Benchmark for Hf5Si3 (P63/mcm)

Formation energy
- calculated, MACE-MPA-0 (machine-learned potential): -0.744 eV/atom
- calculated, GGA-PBEsol: -0.806 eV/atom
- calculated, r2SCAN+rVV10: -0.81 eV/atom
- calculated, PET-OMAD-S (machine-learned potential): -0.803 eV/atom
- calculated, GGA-PBE: -0.742 eV/atom
- calculated, r²SCAN: -0.785 eV/atom
- calculated, LDA: -0.807 eV/atom
- experiment: -133.5 kcal/mol, or -0.7236 eV/atom (formation enthalpy, 298 K)
- experiment: -559 kJ/mol, or -0.724 eV/atom (formation enthalpy, 298 K)

Density
- calculated, r²SCAN: 11.06 g/cm³
- calculated, r2SCAN+rVV10: 11.15 g/cm³
- calculated, LDA: 11.51 g/cm³
- calculated, GGA-PBE: 10.92 g/cm³
- calculated, GGA-PBEsol: 11.24 g/cm³
- experiment: 10.8 g/cm³ (D8_8 hexagonal, calculated from lattice constants)

Lattice constant c
- calculated, GGA-PBEsol: 5.444 Å
- calculated, LDA: 5.393 Å
- calculated, GGA-PBE: 5.503 Å
- calculated, r²SCAN: 5.48 Å
- experiment: 5.558 Å (Mn5Si3 type)
- experiment: 5.557 Å (D8_8 hexagonal)
- experiment: 5.55 Å (Mn5Si3 type)